DFT results

According to DFT-r2SCAN, RaBa$_{2}$O$_{6}$ [I4/mmm] has a theoretical density of 6.43 g/cm3, a formation energy ΔE$_{cp}$ relative to the most competing phases of 6 meV per atom and a cohesive energy per atom of 4.55 eV per atom. At the DFT-PBE level, antifluorite magnesium plumbide shows a theoretical density of 5.12 g/cm3, a formation energy ΔE$_{cp}$ relative to the most competing phases of -1 meV per atom, a cohesive energy per atom of 2.04 eV per atom and a total DOS at the Fermi energy of 0.10 per eV per atom. Experiment gives it a density of 5.1 g/cm³ (antifluorite). At the r2SCAN+U level, cubic Ba2CrRuO6 [Fm-3m] (gap: own, wavelength: 589, thickness: 500) shows a double refraction for 589 nm light of 0.000. According to DFT-PBE, Ta$_{2}$Hf$_{2}$TeSe [Pmma] has a theoretical density of 10.75 g/cm3, a formation energy ΔE$_{cp}$ relative to the most competing phases of 18 meV per atom, a cohesive energy per atom of 6.28 eV per atom and a total DOS at the Fermi energy of 0.70 per eV per atom. According to r2SCAN+rVV10, VMn$_{3}$O$_{3}$F$_{3}$ [R3] has a net magnetic moment μ of 0.30 μ_B/atom. At the DFT-HSE06 level, copper hydroxyfluoride [P2$_{1}$2$_{1}$2$_{1}$] shows a computed direct band gap of 4.23 eV. At the DFT-PBE level, samarium chromite [R-3c] (remark: 4f levels left out) shows a computed energy band gap of 1.54 eV. According to DFT-HSE06, Mg$_{2}$CrNbO$_{6}$ (magnesium chromium niobium oxide) [R3] has a computed energy band gap of 4.10 eV.